Simulation summary

La2CuZn4Al3 [P-4m2], Al-site Cd (Cd_Al) (4-fold site), Cd doping level: 16.7%; DFT (r2SCAN); mean density of states in a window of roughly ±0.4 eV centred on EF 0.482 states/eV per atom
YPt5As [P4/mmm], neutral vacant Y site (Va_Y), 28-atom cell, chemical potentials of the pure elements; DFT-LDA; formation energy 5.70 eV
ZrTeS4, neutral Zr-on-Te antisite in a sheet, 36-atom cell; TM; valence band maximum below the vacuum level 6.23 eV
titanium(IV) oxide-II [Pbcn], Ti-site Ce (Ce_Ti), 1 of 8 replaced; DFT (PBEsol); energy of substitution 0.04 eV